DFT results

HfZrO4 (space group Pc), Al on Hf's site next to Ta on Hf's site, polar orthorhombic phase, Hf and Zr in alternate (001) planes, charge -1, spin 1/2, about C1 symmetry, nucleus: O with 1 Al at 2.05 Å, 2 Zr at 2.15 to 2.31 Å and 1 Ta at 2.26 Å, 2.26 Å from the atom with the most spin; HSE; oxygen-17 hyperfine interaction tensor eigenvalue closest to zero: 2.96 MHz; intermediate-magnitude principal value of the ¹⁷O hyperfine tensor: 4.58 MHz; principal component of A(¹⁷O) with the largest absolute value: -8.64 MHz; A_iso^core(¹⁷O): 2.02 MHz
m-hafnium oxide, Ba–Li complex (Ba(Hf)–Li(i)), charge 0, spin 1/2, about C1 symmetry, nucleus: O with 3 Hf at 2.04 to 2.12 Å, 2.63 Å from the atom with the most spin; HSE (remark: this charge is never the stable one); oxygen-17 hyperfine interaction tensor eigenvalue closest to zero: -2.46 MHz; intermediate-magnitude principal value of the ¹⁷O hyperfine tensor: -2.62 MHz; principal component of A(¹⁷O) with the largest absolute value: -16.7 MHz; A_iso^core(¹⁷O): 3.70 MHz
alpha-quartz silica (space group No. 154), N–Zr complex (N(O)–Zr(Si)), charge +2, spin 1/2, about C1 symmetry, nucleus: O with 2 Si at 1.58 to 1.64 Å, 2.75 Å from the atom with the most spin; HSE; oxygen-17 hyperfine interaction tensor eigenvalue closest to zero: -0.51 MHz; intermediate-magnitude principal value of the ¹⁷O hyperfine tensor: -0.57 MHz; principal component of A(¹⁷O) with the largest absolute value: -12.8 MHz; A_iso^core(¹⁷O): 3.10 MHz
HfSiO4 (space group I41/amd), F on O's site next to N on O's site, charge +1, spin 1/2, about Cs symmetry, nucleus: O with 1 Si at 1.63 Å and 2 Hf at 2.11 to 2.29 Å, 2.76 Å from the atom with the most spin, mean of 2 alike; HSE; oxygen-17 hyperfine interaction tensor eigenvalue closest to zero: -5.79 MHz; intermediate-magnitude principal value of the ¹⁷O hyperfine tensor: -5.91 MHz; principal component of A(¹⁷O) with the largest absolute value: -19.3 MHz; A_iso^core(¹⁷O): 3.38 MHz
monoclinic gallium oxide, substitutional Os on the Ga site, charge +1, spin 1, on the Ga site with 6 O at a mean 2.00 Å, about Cs symmetry, nucleus: O with 2 Ga at 1.88 Å and 1 Os at 1.96 Å, 1.96 Å from the atom with the most spin; HSE; oxygen-17 hyperfine interaction tensor eigenvalue closest to zero: -1.18 MHz; intermediate-magnitude principal value of the ¹⁷O hyperfine tensor: 6.96 MHz; principal component of A(¹⁷O) with the largest absolute value: -15.9 MHz; A_iso^core(¹⁷O): 7.32 MHz
zirconium silicate (space group No. 141), substitutional F on the O site, charge 0, spin 1/2, about Cs symmetry, nucleus: O with 1 Si at 1.62 Å and 2 Zr at 2.12 to 2.19 Å, 2.12 Å from the atom with the most spin; HSE (remark: this charge is never the stable one); oxygen-17 hyperfine interaction tensor eigenvalue closest to zero: 1.37 MHz; intermediate-magnitude principal value of the ¹⁷O hyperfine tensor: 5.60 MHz; principal component of A(¹⁷O) with the largest absolute value: 7.09 MHz; A_iso^core(¹⁷O): 0.34 MHz
periclase (magnesium oxide), Ti–vacancy complex (Ti(Mg)–v(Mg)), charge -2, spin 1, about C2v symmetry, nucleus: O with 6 Mg at 2.10 to 2.12 Å, 4.76 Å from the atom with the most spin, mean of 4 alike; HSE; oxygen-17 hyperfine interaction tensor eigenvalue closest to zero: -0.19 MHz; intermediate-magnitude principal value of the ¹⁷O hyperfine tensor: -0.20 MHz; principal component of A(¹⁷O) with the largest absolute value: -0.54 MHz; A_iso^core(¹⁷O): 0.01 MHz
theta-alumina, Hf–Mg complex (Hf(Al)–Mg(Al)), charge -1, spin 1/2, on the Al site with 6 O at a mean 1.93 Å and the Al site with 6 O at a mean 1.93 Å, about C1 symmetry, nucleus: O with 2 Al at 1.75 to 1.82 Å and 1 Hf at 2.05 Å, 2.05 Å from the atom with the most spin; HSE; oxygen-17 hyperfine interaction tensor eigenvalue closest to zero: -22.6 MHz; intermediate-magnitude principal value of the ¹⁷O hyperfine tensor: -23.2 MHz; principal component of A(¹⁷O) with the largest absolute value: -48.1 MHz; A_iso^core(¹⁷O): 4.81 MHz
rutile titanium dioxide, substitutional Pt on the Ti site, charge -1, spin 1/2, about D2h symmetry, nucleus: O with 2 Ti at 1.87 to 1.88 Å and 1 Pt at 2.08 Å, 2.08 Å from the atom with the most spin, mean of 2 alike; HSE; oxygen-17 hyperfine interaction tensor eigenvalue closest to zero: -89.3 MHz; intermediate-magnitude principal value of the ¹⁷O hyperfine tensor: -90.0 MHz; principal component of A(¹⁷O) with the largest absolute value: -96.3 MHz; A_iso^core(¹⁷O): -0.39 MHz
rutile GeO2 (space group P42/mnm), Ga on Ge's site next to a vacancy of O, charge 0, spin 1/2, about Cs symmetry, nucleus: O with 3 Ge at 1.87 to 1.93 Å, 1.93 Å from the atom with the most spin, mean of 2 alike; HSE (remark: this charge is never the stable one); oxygen-17 hyperfine interaction tensor eigenvalue closest to zero: -65.1 MHz; intermediate-magnitude principal value of the ¹⁷O hyperfine tensor: -65.4 MHz; principal component of A(¹⁷O) with the largest absolute value: -88.7 MHz; A_iso^core(¹⁷O): 5.11 MHz
baddeleyite (zirconia), Ca–N complex (Ca(Zr)–N(O)), charge +2, spin 1/2, on the O site with 3 Zr at a mean 2.09 Å, about C1 symmetry, nucleus: O with 1 N at 1.37 Å and 3 Zr at 2.27 to 2.39 Å, 1.37 Å from the atom with the most spin; HSE; oxygen-17 hyperfine interaction tensor eigenvalue closest to zero: 6.70 MHz; intermediate-magnitude principal value of the ¹⁷O hyperfine tensor: 9.14 MHz; principal component of A(¹⁷O) with the largest absolute value: -55.8 MHz; A_iso^core(¹⁷O): 15.2 MHz
B4 zinc oxide, substitutional Re on the Zn site, charge +2, spin 3/2, about Cs symmetry, nucleus: O with 3 Zn at 2.03 to 2.07 Å and 1 Re at 2.04 Å, 2.04 Å from the atom with the most spin; HSE; oxygen-17 hyperfine interaction tensor eigenvalue closest to zero: -4.89 MHz; intermediate-magnitude principal value of the ¹⁷O hyperfine tensor: 5.03 MHz; principal component of A(¹⁷O) with the largest absolute value: -5.45 MHz; A_iso^core(¹⁷O): 3.62 MHz